First-principles data

orthorhombic Zn2SiO4 (Pbca, No. 61) | r2SCAN | root-mean-square displacement of Zn along one axis at 0 K: 0.043 Å | root-mean-square displacement of Si along one axis at 0 K: 0.041 Å | root-mean-square displacement of O along one axis at 0 K: 0.056 Å
Ga3AlO6 (R-3) | r2SCAN | root-mean-square displacement of Ga along one axis at 0 K: 0.035 Å | root-mean-square displacement of Al along one axis at 0 K: 0.042 Å | root-mean-square displacement of O along one axis at 0 K: 0.049 Å
rhombohedral K2LiAlH6 (R-3m, No. 166) | r2SCAN | root-mean-square displacement of K along one axis at 0 K: 0.061 Å | root-mean-square displacement of Li along one axis at 0 K: 0.093 Å | root-mean-square displacement of Al along one axis at 0 K: 0.055 Å | root-mean-square displacement of H along one axis at 0 K: 0.144 Å
monoclinic Sr4BiO7 (P21, No. 4) | r2SCAN | root-mean-square displacement of Sr along one axis at 0 K: 0.041 Å | root-mean-square displacement of Bi along one axis at 0 K: 0.027 Å | root-mean-square displacement of O along one axis at 0 K: 0.065 Å
orthorhombic CsPr2Ag3Te5 (Cmcm, No. 63) | r2SCAN+rVV10 | root-mean-square displacement of Cs along one axis at 0 K: 0.048 Å | root-mean-square displacement of Ag along one axis at 0 K: 0.051 Å | root-mean-square displacement of Pr along one axis at 0 K: 0.039 Å | root-mean-square displacement of Te along one axis at 0 K: 0.040 Å
BaBe2Si2O7 (Pnma) | r2SCAN | root-mean-square displacement of Ba along one axis at 0 K: 0.039 Å | root-mean-square displacement of Be along one axis at 0 K: 0.058 Å | root-mean-square displacement of Si along one axis at 0 K: 0.040 Å | root-mean-square displacement of O along one axis at 0 K: 0.055 Å
Y2FeCrO6 (P21/c) | r2SCAN+U | root-mean-square displacement of Y along one axis at 0 K: 0.036 Å | root-mean-square displacement of Fe along one axis at 0 K: 0.038 Å | root-mean-square displacement of Cr along one axis at 0 K: 0.035 Å | root-mean-square displacement of O along one axis at 0 K: 0.054 Å
K3NpO4(OH)2·2H2O (P21/c) | r2SCAN | root-mean-square displacement of K along one axis at 0 K: 0.063 Å | root-mean-square displacement of Np along one axis at 0 K: 0.032 Å | root-mean-square displacement of O along one axis at 0 K: 0.071 Å | root-mean-square displacement of H along one axis at 0 K: 0.132 Å
ZrTaVO6 (P42nm) | r2SCAN+U | root-mean-square displacement of Zr along one axis at 0 K: 0.035 Å | root-mean-square displacement of Ta along one axis at 0 K: 0.028 Å | root-mean-square displacement of V along one axis at 0 K: 0.037 Å | root-mean-square displacement of O along one axis at 0 K: 0.055 Å
orthorhombic DyZn2 (Imma, No. 74) | r2SCAN | root-mean-square displacement of Dy along one axis at 0 K: 0.036 Å | root-mean-square displacement of Zn along one axis at 0 K: 0.046 Å
orthorhombic SrPtIn2 (Cmcm, No. 63) | r2SCAN | root-mean-square displacement of Sr along one axis at 0 K: 0.045 Å | root-mean-square displacement of Pt along one axis at 0 K: 0.034 Å | root-mean-square displacement of In along one axis at 0 K: 0.040 Å
tetragonal CrMoSiO6 (P42nm, No. 102) | r2SCAN+U | root-mean-square displacement of Cr along one axis at 0 K: 0.034 Å | root-mean-square displacement of Mo along one axis at 0 K: 0.029 Å | root-mean-square displacement of Si along one axis at 0 K: 0.039 Å | root-mean-square displacement of O along one axis at 0 K: 0.049 Å
tetragonal Ba3ZnON2 (P4/mmm, No. 123) | r2SCAN | root-mean-square displacement of Ba along one axis at 0 K: 0.040 Å | root-mean-square displacement of Zn along one axis at 0 K: 0.046 Å | root-mean-square displacement of O along one axis at 0 K: 0.079 Å | root-mean-square displacement of N along one axis at 0 K: 0.070 Å
BaYFeO4 (Pnma) | r2SCAN+U | root-mean-square displacement of Ba along one axis at 0 K: 0.036 Å | root-mean-square displacement of Y along one axis at 0 K: 0.034 Å | root-mean-square displacement of Fe along one axis at 0 K: 0.038 Å | root-mean-square displacement of O along one axis at 0 K: 0.058 Å
tetragonal ordered AgGa0.5Al0.5Se2 (I-4, No. 82) | r2SCAN+rVV10 | root-mean-square displacement of Ag along one axis at 0 K: 0.056 Å | root-mean-square displacement of Ga along one axis at 0 K: 0.046 Å | root-mean-square displacement of Al along one axis at 0 K: 0.053 Å | root-mean-square displacement of Se along one axis at 0 K: 0.046 Å
rhombohedral NaSmS2 (R-3m, No. 166) | r2SCAN | root-mean-square displacement of Na along one axis at 0 K: 0.073 Å | root-mean-square displacement of Sm along one axis at 0 K: 0.036 Å | root-mean-square displacement of S along one axis at 0 K: 0.052 Å
rhombohedral AuScO2 (R-3m, No. 166) | r2SCAN | root-mean-square displacement of Au along one axis at 0 K: 0.035 Å | root-mean-square displacement of Sc along one axis at 0 K: 0.044 Å | root-mean-square displacement of O along one axis at 0 K: 0.053 Å
monoclinic IrS4 (P21/c, No. 14) | r2SCAN+rVV10 | root-mean-square displacement of Ir along one axis at 0 K: 0.031 Å | root-mean-square displacement of S along one axis at 0 K: 0.049 Å
Mg(H2PO4)2·2H2O (P21/c) | r2SCAN+rVV10 | root-mean-square displacement of Mg along one axis at 0 K: 0.053 Å | root-mean-square displacement of H along one axis at 0 K: 0.131 Å | root-mean-square displacement of P along one axis at 0 K: 0.045 Å | root-mean-square displacement of O along one axis at 0 K: 0.066 Å
CuMg(SeO4)2 (P21/c) | r2SCAN | root-mean-square displacement of Cu along one axis at 0 K: 0.045 Å | root-mean-square displacement of Mg along one axis at 0 K: 0.052 Å | root-mean-square displacement of Se along one axis at 0 K: 0.036 Å | root-mean-square displacement of O along one axis at 0 K: 0.061 Å
monoclinic Na2TiO3 (C2/c, No. 15) | r2SCAN | root-mean-square displacement of Na along one axis at 0 K: 0.062 Å | root-mean-square displacement of Ti along one axis at 0 K: 0.040 Å | root-mean-square displacement of O along one axis at 0 K: 0.058 Å
orthorhombic BaF2 (Pnma) | r2SCAN | root-mean-square displacement of Ba along one axis at 0 K: 0.038 Å | root-mean-square displacement of F along one axis at 0 K: 0.070 Å
tetragonal AgMg2InS4 (I-42m, No. 121) | r2SCAN | root-mean-square displacement of Ag along one axis at 0 K: 0.054 Å | root-mean-square displacement of Mg along one axis at 0 K: 0.061 Å | root-mean-square displacement of In along one axis at 0 K: 0.042 Å | root-mean-square displacement of S along one axis at 0 K: 0.054 Å
CaPtO3 (Cmcm) | r2SCAN | root-mean-square displacement of Ca along one axis at 0 K: 0.045 Å | root-mean-square displacement of Pt along one axis at 0 K: 0.024 Å | root-mean-square displacement of O along one axis at 0 K: 0.051 Å